Ba2Cu4Zn5 [C2/m], (100) surface, 5.1 Å film / SevenNet-l3i5 (machine-learned potential) / surface energy 0.64 J/m2
(100)-oriented nickel(II) telluride surface [No. 87], 13.6 Å slab / mBEEF (remark: doubtful: it includes the strain energy of another functional's geometry) / surface energy 0.53 J/m2
(010)-oriented LuBiO4 surface [No. 15], 10.9 Å slab / PBEsol+D3(BJ) (remark: doubtful: it includes the strain energy of another functional's geometry) / surface energy 1.92 J/m2
(110)-oriented NiSbTe surface [No. 198], 8.9 Å slab / DFT (PBEsol) / surface energy 0.80 J/m2
(10-10)-oriented Pd7Cu4Ga surface [No. 164], 11.0 Å slab / DFT (PBEsol) / surface energy 1.79 J/m2
(101)-oriented Ta2Sn surface [No. 139], 9.8 Å slab / DFT (PBEsol) / surface energy 2.57 J/m2
(001)-oriented Rh6Zn5B surface [No. 71], 18.4 Å slab / DFT (PBEsol) / surface energy 1.83 J/m2
AlSnS2 [I4/mcm], (100) surface, 11.7 Å film / PET-OMat-S (machine-learned potential) / surface energy 0.10 J/m2
HfO2 [P42/nmc], (101) surface, 14.6 Å film / SevenNet-l3i5 (machine-learned potential) / surface energy 1.08 J/m2
(101)-oriented Ba4AgIn surface [No. 123], 15.9 Å slab / r2SCAN+SOC (remark: doubtful: it includes the strain energy of another functional's geometry) / surface energy 0.49 J/m2
Sr5Ga2 [C2/c], (001) surface, 12.1 Å film / SCAN+rVV10 (remark: doubtful: it includes the strain energy of another functional's geometry) / surface energy 0.65 J/m2
CaNiIn4 [Cmcm], (110) surface, 4.2 Å film / PET-OMat-S (machine-learned potential) / surface energy 0.70 J/m2
(100)-oriented SrCuPtGe2 surface [No. 119], 10.7 Å slab / r2SCAN+SOC / surface energy 0.96 J/m2
(010)-oriented Sc3SiSe2 surface [No. 15], 5.7 Å slab / r2SCAN meta-GGA / surface energy 1.59 J/m2
(100)-oriented ScRhPtIn surface [No. 119], 6.4 Å slab / r2SCAN+D3(BJ)-ATM (remark: doubtful: it includes the strain energy of another functional's geometry) / surface energy 1.79 J/m2
(001)-oriented Ca2Ni surface [No. 63], 6.0 Å slab / DFT-LDA (remark: doubtful: it includes the strain energy of another functional's geometry) / surface energy 0.70 J/m2
Mn3Co3Si2 [R3m], (11-20) surface, 9.8 Å film / DFT (PBEsol) (remark: doubtful: the cells may be in different spin or electronic states, so their differences needn't come from the stated change) / surface energy 2.46 J/m2
Pd5Se [C2/m], (100) surface, 7.7 Å film / r2SCAN+SOC / surface energy 0.67 J/m2
(100)-oriented Ba4ZnO surface [No. 63], 10.2 Å slab / vdW-DF2 (remark: doubtful: it includes the strain energy of another functional's geometry) / surface energy 0.49 J/m2
(110)-oriented ZrTaIr2 surface [No. 123], 10.5 Å slab / r2SCAN+SOC / surface energy 2.44 J/m2
MnO2 [Fd-3m], (001) surface, 6.0 Å film / PET-OMat-S (machine-learned potential) (remark: not the ground state) / surface energy 1.02 J/m2
(100)-oriented Sr2InSn surface [No. 11], 12.5 Å slab / r2SCAN meta-GGA / surface energy 0.72 J/m2
(10-10)-oriented TaTi2C3 surface [No. 164], 10.7 Å slab / r2SCAN+SOC (remark: doubtful: it includes the strain energy of another functional's geometry) / surface energy 3.93 J/m2
Ba2SrAu6 [P6/mmm], (10-10) surface, 14.3 Å film / WC (remark: doubtful: it includes the strain energy of another functional's geometry) / surface energy 0.94 J/m2